Task: estimate the DFT (r2SCAN) result for monoclinic Y2RhCu in P2_1/m.
Answer: states at the Fermi level 0.77 per eV per atom

Task: estimate the DFT (r2SCAN) result for tetragonal SrRhZnSn2 in P4/nmm.
Answer: states at the Fermi level 0.41 per eV per atom

Q: What does DFT (r2SCAN) give for tetragonal HoMn2Ge2 in I4/mmm?
A: The states at the Fermi level is 0.50 per eV per atom.

Task: estimate the DFT (r2SCAN) result for cubic TiNbRu2 in Fm-3m.
Answer: states at the Fermi level 0.84 per eV per atom